Simulation summary

CrAu5 (No. 65), lattice fixed to that of WAu5 / r2SCAN / net spin moment 0.71 Bohr magnetons per atom
CrAlSe3 (Cmc21) / PBEsol+SOC / net spin moment 0.60 Bohr magnetons per atom
HgMn3STe3 (C2) / PBEsol+U / net spin moment 0.00 Bohr magnetons per atom
NbCo4Ag (F-43m) / vdW-DF / net spin moment 0.67 Bohr magnetons per atom
RbFeSe2 (No. 15) / GAM / net spin moment 0.00 Bohr magnetons per atom
MnRh (No. 221), biaxially strained by +2.4% in the (110) plane, cell otherwise fixed / r²SCAN+rVV10 / net spin moment 2.11 Bohr magnetons per atom
iron diboride (No. 191) / PBEsol+SOC / net spin moment 0.21 Bohr magnetons per atom
Mn2Fe3 (Fmmm), at 12 GPa / AM05 / net spin moment 1.54 Bohr magnetons per atom
FeSn2 (I4/mcm) / BEEF-vdW (remark: not the ground state) / net spin moment 0.56 Bohr magnetons per atom
NiWO4 (P2/c), +2% biaxial strain in the (001) plane / TASK (remark: not the ground state) / net spin moment 0.33 Bohr magnetons per atom
CoIrNi4Cu2 (No. 139) / HISS (remark: doubtful: it relaxed to a cell whose proportions differ from the given one's by over 8%) / net spin moment 0.88 Bohr magnetons per atom
FePd (I41/amd), -0.5% biaxial strain in the (001) plane / PBEsol / net spin moment 1.63 Bohr magnetons per atom [measured: unstrained FePd (disordered fcc, Fm-3m): saturation moment per atom = 1.5 μB (298 K, atomically disordered)]
MgV2Te4 (C2/m) / r²SCAN+rVV10 / net spin moment 0.57 Bohr magnetons per atom
MnHgCl2 (No. 12), +1.6% biaxial strain parallel to (010) / SOGGA11-X / net spin moment 0.00 Bohr magnetons per atom
Nb3W3Mo3Mn2Fe (Imm2) / r2SCAN (remark: doubtful) / net spin moment 0.11 Bohr magnetons per atom
CaVZnF6 (No. 149), lattice fixed to that of SrVZnF6 / r²SCAN+D3(BJ) / net spin moment 0.33 Bohr magnetons per atom